Calculated properties

| Compound | Symmetry | System | Theory | Remark | Result |
|---|---|---|---|---|---|
| intermetallic Mg2Pd3Au3 | Pmm2 | (1,1) superlattice | r2SCAN | - | enthalpy of formation -0.48 eV per atom |
| chalcopyrite As2SnZn | - | - | r2SCAN | - | average electron effective mass 0.02 m_e |
| tantalum manganese boride TaMn2B | Cmcm | - | HSE06 | - | calculated Eg 0.00 eV |
| intermetallic Hf4IrNi2Zn | R-3m | - | r2SCAN | - | enthalpy of formation -0.56 eV per atom |
| intermetallic Mo2Fe3Co2Ni3 | Pc | (2,2) superlattice | r2SCAN | doubtful: it relaxed to a cell whose proportions differ from the given one's by over 8% | density of states N(E) averaged over approximately EF ± 0.4 eV 0.724 states/eV per atom; spin polarisation in the vicinity of the Fermi level -37.35 %; maximum site-projected spin moment 2.874 μB |
| sodium strontium antimonide NaSrSb | F-43m | - | r2SCAN | - | average electron effective mass 0.67 m_e |
| intermetallic TiWMn | I4mm | - | HSE06 | - | density of states N(E) averaged over approximately EF ± 0.4 eV 0.305 states/eV per atom |
| CuHgMn2Zn6Zr2 | R3m | (1,1) superlattice | PBEsol | - | theoretical density 8.830 g/cc; average nearest-neighbor distance 2.596 angstrom; a 4.992 angstrom; unit-cell parameter c 24.81 angstrom; average distance from Cu to its 6 nearest neighbors 2.422 angstrom; average distance from Hg to its 6 nearest neighbors 2.618 angstrom |